## reaction Ni(Me-amd)* + H* → Ni* + HMe-amd* on Al/Ni-terminated NiAl(110), HMe-amd: N,N'-dimethylacetamidine, Me-amd: N,N'-dimethylacetamidinate
RPBE//rev-vdW-DF2 results
remark: this method puts whole depositions too far uphill
reaction energy (each species adsorbed separately): 1.11 eV

## amorphous SiO2 with 4.1 OH per nm², reaction O-H* + O-Zr(NMe2)3* → (O)2Zr(NMe2)2* + HNMe2 (later ligand exchange; following O-H* + Zr(NMe2)4 → O-Zr(NMe2)3* + HNMe2; the grafted Zr is bonded to one O of the surface), 1.45 nm² cell
RPBE//r²SCAN+rVV10 results
remark: not checked against measurements; one patch of a glass that a learned potential made
reaction energy (to the separated products, at the best site found): -0.57 eV

## Si44O66 model of amorphous SiOₓ with x = 1.5, reaction Si-O + H2O → Si-OH + H-O of one molecule with one Si-O bond, one typical bond, r = 1.64 Å, θ(Si–O–Si) = 124°, nearest neighbors of attacked Si: 4 O, of leaving O: 2 Si
rev-vdW-DF2 on r²SCAN+rVV10 geometries results
remark: the same calculation in r2SCAN+rVV10 missed its lab check on reaction energies; the glass is a bond-switching model
reaction energy (from the free gas and the empty glass, negative if favourable): 0.72 eV

## elementary step CHC* → C2* + H* on O-covered Mo(110) with 14.3 preadsorbed O atoms per nm², surface cell area 1.12 nm²
rev-vdW-DF2 results
remark: not checked against measurements; the surface itself rearranges; the layer rearranges into a higher form than its reference, and a lower one may exist; an adsorbed atom has sunk below the surface; the search may have missed a lower arrangement of the layer
reaction energy (each species adsorbed separately): 0.25 eV

## WCl6* + SiH3* → WCl5* + SiH3Cl* on W(110)
RPBE//rev-vdW-DF2 results
remark: this method puts whole depositions too far uphill
reaction energy (each species adsorbed separately): -2.66 eV

## decomposition of adsorbed SiI2OCH(CH2N(CH3)2)(CH3) to adsorbed dmap and adsorbed SiI2 on the Ni/Si-terminated (111) surface of NiSi, dmap: 1-dimethylamino-2-propoxide
optB88-vdW//rev-vdW-DF2 results
remark: not checked against measurements; the surface itself rearranges; a bond is so stretched that an adsorbate may be little more than its pieces
reaction energy (each species adsorbed separately): -0.39 eV

## amorphous Al2O3 surface bearing 7.2 OH groups per nm², reaction RuCpEt(CO)2 → Ru(C5H5)Et(CO)* + CO (RuCpEt(CO)2 = dicarbonyl(cyclopentadienyl)(ethyl)ruthenium), 1.11 nm² supercell
rev-vdW-DF2//r²SCAN+rVV10 results
remark: not checked against measurements; one patch of a glass that a learned potential made; the slab has a lower form
reaction energy (from the separated reactants to the adsorbed products): 0.68 eV
reaction energy (from the separated reactants to the separated products): 0.96 eV
reaction energy (from the separated reactants to the separated products, with the surface annealed): 0.90 eV
desorption energy of the gaseous product: 0.28 eV

## amorphous SiO2 with one OH group to six Si (modelled as Si36O75H6), reaction Si-OH + HF → Si-F + H2O of one molecule with one Si-OH bond, at one 1.6 Å bond picked for a low product, with the attacked Si bonded to 4 O, and the leaving O to 1 H and 1 Si at an angle of 118° to the bond
r²SCAN on r²SCAN+rVV10 geometries results
remark: the same calculation in r2SCAN+rVV10 missed its lab check on reaction energies; the glass is a bond-switching model
reaction energy (from the free gas and the empty glass, with the by-product removed to the gas, negative if favourable): -0.43 eV